Calculated properties

[r2SCAN+rVV10] CaAl2Se4 (space group Cccm): closest Al–Se contact distance = 2.38 angstrom, closest Ca–Se contact distance = 3.13 angstrom
[DFT (r2SCAN)] ordered Hg0.5Cd0.25Zn0.25S (space group I-42m, No. 121): closest Zn–S contact distance = 2.34 angstrom, closest Cd–S contact distance = 2.55 angstrom, closest Hg–S contact distance = 2.56 angstrom
[DFT (r2SCAN)] Mo1 O4 Sn1 (space group I41md, No. 109): closest Mo–O contact distance = 2.01 angstrom, closest Sn–O contact distance = 2.04 angstrom
[DFT (r2SCAN)] Cu1 S7 Sn1 Y3 (space group P63, No. 173): closest Cu–S contact distance = 2.21 angstrom, closest Sn–S contact distance = 2.38 angstrom, closest Y–S contact distance = 2.72 angstrom
[DFT (r2SCAN)] V2O5 (space group Cc): closest V–O contact distance = 1.57 angstrom
[DFT (r2SCAN)] Bi3 O7 Sc1 (space group C2221, No. 20): closest Sc–O contact distance = 2.10 angstrom, closest Bi–O contact distance = 2.15 angstrom
[DFT (r2SCAN)] tetragonal YOCl (space group P4/nmm): closest Y–O contact distance = 2.24 angstrom, closest Y–Cl contact distance = 3.07 angstrom
[DFT (r2SCAN)] Be1 S4 Zn3 (space group R3m, No. 160): closest Be–S contact distance = 2.09 angstrom, closest Zn–S contact distance = 2.31 angstrom
[DFT (r2SCAN)] Ca2 Mg1 N1 P1 (space group P4/mmm, No. 123): closest Mg–N contact distance = 2.06 angstrom, closest Ca–N contact distance = 2.38 angstrom, closest Ca–P contact distance = 3.15 angstrom
[r2SCAN+rVV10] ordered GeTe0.8Se0.2 (space group I4/mmm, No. 139): closest Ge–Se contact distance = 2.80 angstrom, closest Ge–Te contact distance = 2.92 angstrom
[r2SCAN+rVV10] Ba3Ge2N2 (space group P21/m): closest Ge–N contact distance = 1.88 angstrom, closest Ge–Ge contact distance = 2.48 angstrom, closest Ba–N contact distance = 2.65 angstrom
[r2SCAN+rVV10] TlSe-type TlInSe2: closest In–Se contact distance = 2.62 angstrom, closest Tl–Tl contact distance = 3.43 angstrom
[DFT (r2SCAN)] Sr2V2O7 (space group P-1): closest V–O contact distance = 1.65 angstrom, closest Sr–O contact distance = 2.41 angstrom
[DFT (r2SCAN)] B1 S3 Tl1 (space group P21/c, No. 14): closest B–S contact distance = 1.91 angstrom, closest Tl–S contact distance = 3.17 angstrom
[DFT (r2SCAN)] Pd23 Pt6 Sb1 (space group I4/mmm, No. 139): closest Pd–Pd contact distance = 2.71 angstrom, closest Pd–Pt contact distance = 2.73 angstrom, closest Pt–Sb contact distance = 2.76 angstrom
[DFT (r2SCAN)] Mg3ZnO4 (space group Pm-3m): closest Mg–O contact distance = 2.11 angstrom, closest Zn–O contact distance = 2.11 angstrom
[r2SCAN+rVV10] AgSO4·H2O (space group P-1, No. 2): closest H–O contact distance = 0.99 angstrom, closest S–O contact distance = 1.46 angstrom, closest Ag–O contact distance = 2.14 angstrom
[r2SCAN+U] Dy1 Na1 Ni1 O6 W1 (space group P21, No. 4): closest W–O contact distance = 1.81 angstrom, closest Ni–O contact distance = 2.05 angstrom, closest Dy–O contact distance = 2.25 angstrom, closest Na–O contact distance = 2.29 angstrom
[r2SCAN+U] F4 Rb1 V1 (space group Cmmm, No. 65): closest V–F contact distance = 1.89 angstrom, closest Rb–F contact distance = 3.05 angstrom
[r2SCAN+U] cubic perovskite CsMnF3: closest Mn–F contact distance = 2.17 angstrom, closest Cs–F contact distance = 3.06 angstrom
[DFT (r2SCAN)] RbSr(CO3)F (space group P-6m2): closest C–O contact distance = 1.29 angstrom, closest Sr–F contact distance = 2.40 angstrom, closest Rb–O contact distance = 2.98 angstrom
[r2SCAN+rVV10] O8 S2 Te1 (space group C2/m, No. 12): closest S–O contact distance = 1.42 angstrom, closest Te–O contact distance = 2.15 angstrom
[DFT (r2SCAN)] O3-type NaCrS2 (space group R-3m, No. 166): closest Cr–S contact distance = 2.44 angstrom, closest Na–S contact distance = 2.83 angstrom
[DFT (r2SCAN)] Ge3 La6 S14 (space group P3, No. 143): closest Ge–S contact distance = 2.18 angstrom, closest La–S contact distance = 2.91 angstrom
[r2SCAN+rVV10] Bi2InS4Cl (space group C2/m): closest In–S contact distance = 2.59 angstrom, closest Bi–S contact distance = 2.68 angstrom, closest Bi–Cl contact distance = 3.12 angstrom
[DFT (r2SCAN)] H4 Li3 Rh1 (space group Cmcm, No. 63): closest Rh–H contact distance = 1.66 angstrom, closest Li–H contact distance = 1.91 angstrom
[DFT (r2SCAN)] Ca1 O12 Pd3 Ti4 (space group Im-3, No. 204): closest Ti–O contact distance = 1.98 angstrom, closest Pd–O contact distance = 2.04 angstrom, closest Ca–O contact distance = 2.58 angstrom
[DFT (r2SCAN)] Al1 B6 O18 Sc1 Sr6 (space group R-3, No. 148): closest B–O contact distance = 1.37 angstrom, closest Al–O contact distance = 1.91 angstrom, closest Sc–O contact distance = 2.13 angstrom, closest Sr–O contact distance = 2.52 angstrom
[DFT (r2SCAN)] S1 Sc1 Se1 (space group P-1, No. 2): closest Se–Se contact distance = 2.39 angstrom, closest Sc–S contact distance = 2.52 angstrom
[DFT (r2SCAN)] O12 Pt2 Y5 (space group C2/m, No. 12): closest Pt–O contact distance = 1.97 angstrom, closest Y–O contact distance = 2.27 angstrom
[DFT (r2SCAN)] Cu2SiSe3 (space group Cmc21): closest Si–Se contact distance = 2.26 angstrom, closest Cu–Se contact distance = 2.39 angstrom
[DFT (r2SCAN)] pyrochlore Tb2Ti2O7: closest Ti–O contact distance = 1.96 angstrom, closest Tb–O contact distance = 2.19 angstrom